Calculated properties

brookite (TiO2)_8 containing 3 substitutional Ce at Ti positions, single quasirandom atomic arrangement, relaxed to σ_ij = 0 by DFT (LDA) (remark: the same calculation in r2SCAN+rVV10 missed its lab check; the brookite cell is partly reconstructed; these methods wrongly put other TiO2 phases below rutile; the brookite cell's phonons weren't tested) -> energy relative to the rutile phase -112.2 meV per formula unit